Computed values

With r2SCAN+rVV10//rev-vdW-DF2, we obtain for the reaction CoCp(CO)2(g) + 6 H2O2(g) → Co(s) + 7 CO2(g) + 17/2 H2(g) (remark: this method missed its lab check, putting depositions too far uphill) an electronic reaction energy of -16.73 eV, a reaction free energy with each gas at 1 bar (200 °C) of -22.87 eV, a reaction free energy with each gas at 1 bar (300 °C) of -23.82 eV and a reaction free energy with each gas at 1 bar (400 °C) of -24.79 eV.

With r2SCAN+rVV10, we obtain for single Nb atom on free-standing monolayer 1H-MoSe2 with a V_MoSe6 vacancy complex (one Mo and its six Se neighbours missing) (where it lands) a Bader charge of Nb of 1.22 e, a Hirshfeld moment of Nb of 0.03 μB, a net spin moment of 1 μB, a shortest Nb-Se distance of 2.61 Å and a shortest Nb-Mo distance of 2.98 Å.

With rev-vdW-DF2, we obtain for the band of the skeletal bend at CH bonded to two C and Hf (the lower in wavenumber of 2 such; 2 modes per cell) at the reacting site after the step HfCp(NMe2)3 → Hf(C5H5)(NMe2)2* + NMe2* on bare Si(100), with buckled dimers (p(2×2)) (1.2 nm² cell) (remark: not checked against measurements; the product may have lower forms) an infrared intensity (per cell, field normal to the surface) of 0.0 km/mol.

With r²SCAN, we obtain for interstitial B in α-quartz SiO2 [P3221] (net spin 1 μB at charge 0 and 0 μB at charge -1, in a metastable form at charge -1) (remark: one charge is never the lowest (negative U)) a mass-weighted displacement ΔQ between the charge states (0/-1) of 6.74 amu^½ Å and a largest displacement of an atom between the charge states (0/-1) of 0.73 Å.